formula & functional & remark & result \\
\hline
interface between Pd(111) and rock salt-structured TiN(001) & r2SCAN+rVV10 & - & work of separation W$_{sep}$ 2.71 J m-2; work of adhesion (capped at twice the metal surface energy) 2.71 J m-2; interlayer distance at the interface 2.29 Å \\
Rb2PtCl6(110) on Ba3As2O8(01-12), coincidence cell 2 & r2SCAN+rVV10 & - & work of separation W$_{sep}$ 0.252 J m-2; d$_{min}$ (film–substrate) 2.59 Å; interface dipole (ID) 0.387 eV \\
Fm-3m TiN(100) on Fm-3m TiC(100) & r2SCAN+rVV10 & - & work of separation W$_{sep}$ 4.15 J m-2; d$_{min}$ (film–substrate) 2.09 Å; work function difference (TiN minus TiC) -1.60 eV \\
interface between Ir(111) and rock salt-structured CaO(110) & r2SCAN+rVV10 & this method failed a lab check: a work of adhesion's change between two substrates & work of separation W$_{sep}$ 1.73 J m-2; work of adhesion (capped at twice the metal surface energy) 1.73 J m-2; θ$_{c}$ 114 deg \\
Ibam Ba2ZnAs2(010) on P42/nmc ZrO2(101) & r2SCAN+rVV10 & - & work of separation W$_{sep}$ 0.821 J m-2; d$_{min}$ (film–substrate) 2.74 Å; interface dipole (ID) -1.75 eV \\
film of ferroelectric orthorhombic ZrO$_{2}$(110) on cubic SrS(100) & r2SCAN+rVV10 & - & work of separation W$_{sep}$ 0.896 J m-2; d$_{min}$ (film–substrate) 2.35 Å; interface dipole (ID) -0.0671 eV \\
P21/c La2SiO5(10-1) on I4/mmm Ca4P2O(110) & r2SCAN+rVV10 & - & work of separation W$_{sep}$ 0.707 J m-2; d$_{min}$ (film–substrate) 2.25 Å; interface dipole (ID) 0.692 eV \\
film of bcc Nb(100) on α-ThSiO$_{4}$(110), coincidence cell 3 & r2SCAN+rVV10 & this method failed a lab check: work of separation & work of separation W$_{sep}$ 1.62 J m-2 \\
Fm-3m NiSi2(110) on Ia-3 Dy2O3(110) & r2SCAN+rVV10 & this method failed a lab check: work of separation & work of separation W$_{sep}$ 1.44 J m-2 \\
film of tetragonal Rb$_{2}$HgO$_{2}$(001) on cubic SrZrO$_{3}$(100) & r2SCAN+rVV10 & - & work of separation W$_{sep}$ 1.75 J m-2; d$_{min}$ (film–substrate) 2.24 Å; interface dipole (ID) -3.11 eV \\
film of orthorhombic As$_{2}$O$_{5}$(100) on cubic BaSnO$_{3}$(100) & r2SCAN+rVV10 & - & work of separation W$_{sep}$ 1.25 J m-2; d$_{min}$ (film–substrate) 1.67 Å; interface dipole (ID) 4.08 eV \\
film of rhombohedral Bi$_{2}$Se$_{3}$(0001) on c-BN(110) & r2SCAN+rVV10 & - & work of separation W$_{sep}$ 0.352 J m-2; d$_{min}$ (film–substrate) 3.15 Å; interface dipole (ID) -0.199 eV \\
Pm-3m NbO(100) on P-6m2 WC(10-10) & r2SCAN+rVV10 & - & work of separation W$_{sep}$ 6.65 J m-2; d$_{min}$ (film–substrate) 2.23 Å; work function difference (NbO minus WC) -2.44 eV \\
film of rock-salt KI(110) on tetragonal CuInS$_{2}$(110), coincidence cell 2 & r2SCAN+rVV10 & - & work of separation W$_{sep}$ 0.352 J m-2; d$_{min}$ (film–substrate) 2.82 Å; interface dipole (ID) -1.22 eV \\
film of tetragonal TaMoN(001) on cubic CdS(110), coincidence cell 2 & r2SCAN+rVV10 & this method failed a lab check: work of separation & work of separation W$_{sep}$ 0.914 J m-2 \\
film of hexagonal CdS(11-20) on cubic BAs(110) & r2SCAN+rVV10 & - & work of separation W$_{sep}$ 0.657 J m-2; d$_{min}$ (film–substrate) 1.87 Å; interface dipole (ID) -0.355 eV \\